Simulation summary

formula & symmetry & system & functional & remark & result \\
\hline
rutile TiO$_2$ & P4$_2$/mnm, No. 136 & [001] axis strained uniaxially by -1.5% & HSE06 & doubtful: it includes the strain energy of another functional's geometry & strain energy E$_s$ 4.043 meV atom⁻¹ \\
Na$_2$Sb$_4$O$_{11}$ & R$\bar{3}$c, No. 167 & +1% (10$\bar{1}$0) biaxial strain & PBEsol & - & strain energy E$_s$ 1.634 meV atom⁻¹; average in-plane stress (tensile positive) 2.236 GPa \\
GeSi7 & Amm2 & -1% biaxial strain in the (100) plane & GFN1-xTB (tight binding) & - & strain energy E$_s$ 2.346 meV atom⁻¹; average in-plane stress (tensile positive) -1.698 GPa \\
double perovskite Ca$_2$TiSiO$_6$ & - & [001] axis strained uniaxially by -1.2% & PBE & - & strain energy E$_s$ 1.430 meV atom⁻¹; axial stress under uniaxial loading (tensile positive) -3.456 GPa \\
ordered Hf$_{0.5}$Ti$_{0.5}$I$_4$ & P2, No. 3 & +1% [010] uniaxial strain, lateral dimensions fixed & PBE+D3(BJ) & - & strain energy E$_s$ 0.160 meV atom⁻¹; axial stress under uniaxial loading (tensile positive) 0.196 GPa \\
BN & F$\bar{4}$3m, No. 216 & -1% (001) biaxial strain & CHGNet 0.3.0 (machine-learned potential) & - & strain energy E$_s$ 1.703 meV atom⁻¹; average in-plane stress (tensile positive) -4.875 GPa \\
rock-salt BaTe & Fm-3m & +2.4% uniaxial strain along [001] & PET-OMat-S (machine-learned potential) & - & strain energy E$_s$ 4.476 meV atom⁻¹; axial stress under uniaxial loading (tensile positive) 1.274 GPa \\
HfTi$_2$VO$_8$ & Cm, No. 8 & +3% (001) biaxial strain & SevenNet-0+D3(BJ) (machine-learned potential) & - & strain energy E$_s$ 18.41 meV atom⁻¹; average in-plane stress (tensile positive) 7.494 GPa \\
B$_2$NP & R3m, No. 160 & +3% (0001) biaxial strain & SevenNet-0 (machine-learned potential) & - & strain energy E$_s$ 28.25 meV atom⁻¹; average in-plane stress (tensile positive) 15.80 GPa \\
InGa$_2$Al$_2$P$_5$ & R3m, No. 160 & +1.5% (11$\bar{2}$0) biaxial strain & GFN1-xTB (tight binding) & - & strain energy E$_s$ 4.376 meV atom⁻¹; average in-plane stress (tensile positive) 2.034 GPa \\
CdI2-type PtSe$_2$ & - & [1$\bar{1}$00] axis strained uniaxially by -1.2% & r2SCAN+D3(BJ)-ATM & doubtful: it relaxed to a cell whose proportions differ from the given one's by over 8% & strain energy E$_s$ 1.109 meV atom⁻¹; axial stress under uniaxial loading (tensile positive) -1.435 GPa \\
cubic SrTiO$_3$ & Pm$\bar{3}$m, No. 221 & +1.6% [111] uniaxial strain, lateral dimensions fixed & PBE & - & strain energy E$_s$ 2.854 meV atom⁻¹; axial stress under uniaxial loading (tensile positive) 4.894 GPa \\
VGe$_3$ & Pm$\bar{3}$n, No. 223 & [111] axis strained uniaxially by +1.6% & MACE-MPA-0 (machine-learned potential) & - & strain energy E$_s$ 1.103 meV atom⁻¹; axial stress under uniaxial loading (tensile positive) 1.510 GPa \\
ordered Ge$_{0.25}$Si$_{0.75}$ & P3m1, No. 156 & [0001] axis strained uniaxially by -1.6% & Tersoff (force field) & - & strain energy E$_s$ 2.767 meV atom⁻¹; axial stress under uniaxial loading (tensile positive) -2.682 GPa \\
PbCl2-type BaI$_2$ & - & +4.5% (001) biaxial strain & MACE-MPA-0 (machine-learned potential) & - & strain energy E$_s$ 13.35 meV atom⁻¹; average in-plane stress (tensile positive) 0.977 GPa \\
Mo$_3$C$_2$P & R32, No. 155 & +1% (0001) biaxial strain & PET-OMat-S (machine-learned potential) & - & strain energy E$_s$ 3.354 meV atom⁻¹; average in-plane stress (tensile positive) 4.423 GPa \\
BaAg$_5$ & P6/mmm, No. 191 & -0.8% (0001) biaxial strain & PET-OMat-S (machine-learned potential) & - & strain energy E$_s$ 0.602 meV atom⁻¹; average in-plane stress (tensile positive) -0.522 GPa \\
InGa2PSb2 & Imm2 & +2.4% uniaxial strain along [100] & PBE & - & strain energy E$_s$ 3.675 meV atom⁻¹; axial stress under uniaxial loading (tensile positive) 1.676 GPa \\
In$_2$GaPAs$_2$ & Cm, No. 8 & [001] axis strained uniaxially by -0.5% & MACE-MPA-0 (machine-learned potential) & - & strain energy E$_s$ 0.150 meV atom⁻¹; axial stress under uniaxial loading (tensile positive) -0.364 GPa \\
SnGeSi$_2$O$_8$ & P1, No. 1 & [001] axis strained uniaxially by -0.8% & PBE & - & strain energy E$_s$ 0.405 meV atom⁻¹; axial stress under uniaxial loading (tensile positive) -0.716 GPa \\
VRuO$_4$ & Cmmm, No. 65 & +1% (001) biaxial strain & CHGNet 0.3.0 (machine-learned potential) & doubtful: it relaxed to a cell whose proportions differ from the given one's by over 8% & strain energy E$_s$ 1.157 meV atom⁻¹; average in-plane stress (tensile positive) 1.483 GPa \\
ordered MnSi$_{0.25}$Ge$_{0.75}$ & R3, No. 146 & +1.5% (11$\bar{2}$0) biaxial strain & PET-OMat-S (machine-learned potential) & - & strain energy E$_s$ 4.905 meV atom⁻¹; average in-plane stress (tensile positive) 3.901 GPa \\
TiSiO$_4$ & Cmmm, No. 65 & biaxially strained by +1.6% in the (010) plane, cell otherwise fixed & rigid-ion Morse (force field) & - & strain energy E$_s$ 10.29 meV atom⁻¹; average in-plane stress (tensile positive) 10.57 GPa \\
Cd$_3$In$_2$GeO$_8$ & Cm, No. 8 & [100] axis strained uniaxially by -1% & MACE-MPA-0 (machine-learned potential) & - & strain energy E$_s$ 0.613 meV atom⁻¹; axial stress under uniaxial loading (tensile positive) -1.377 GPa \\